At the AMSET without the carriers' screening of phonons (r2SCAN's bands fitted to HSE06's, with spin-orbit coupling) level, CaCdZnSb2 (P3m1) (temperature: 300, bands: hse06, carriers: electrons, doping: 19) shows a Seebeck coefficient with 10¹⁹ electrons per cm³ at 300 K by AMSET of -180 μV/K, a peak power factor with electrons at 300 K by AMSET of 12.8 μW/(cm K²), a peak power factor with electrons at 300 K by AMSET along the best axis of 18.3 μW/(cm K²), a ratio of the best axis's peak power factor with electrons at 300 K by AMSET to the worst axis's at that doping of 12.2 and a peak figure of merit with electrons at 300 K for an assumed lattice of 0.28.